Fe(110) with a Si2CN4(100) overlayer by r2SCAN+rVV10 (remark: an idealized interface; this method failed its lab check) => inverse interface capacitance with relaxed ions -2.7 m²/F, added equivalent oxide thickness with relaxed ions -0.9 Å
AlAs0.4375Sb0.5625/MgSe0.875Te0.125 on InP(110) by HSE06 + SOC => hole barrier from the first layer into the second 1.745 eV, calculated first layer's gap 1.399 eV, calculated second layer's gap 3.084 eV
As-for-Si substitution at the TiSi2(010)/Si(001) interface, TiSi2 in the C54 phase, areal density 0.67 × 10¹⁴ cm⁻² by DFT (r2SCAN) (remark: the contact is strongly strained; an idealized interface; this method failed its lab check) => segregation energy (from the interior of Si) -0.90 eV, segregation energy (from the interior of C54-TiSi2) -0.23 eV
BaAgSb(11-20) deposited on RuAs2(101) by r2SCAN+rVV10 with HSE06 band edges => valence offset (film less substrate) 0.63 eV, conduction offset (film less substrate) -0.01 eV
ThNi2(0001) on top of V2O5(001) by r2SCAN+rVV10 with HSE06 band edges (remark: this method failed a lab check: a barrier's change between two metals on one substrate) => electron barrier 0.10 eV, hole barrier 2.73 eV
I4/mmm TiH2(101) on R-3m Bi2Te2S(0001) by r2SCAN+rVV10 (remark: this method failed a lab check: work of separation) => work of separation 0.50 J/m²
Zr2Ni(110) with a MgB2(0001) overlayer by r2SCAN+rVV10 => work of separation 7.04 J/m², shortest distance across 2.46 Å, contact potential 2.50 eV
PdS2(001) with a Hf5Si3(10-10) overlayer by r2SCAN+rVV10 => shortest distance across 2.27 Å, interface dipole -1.23 eV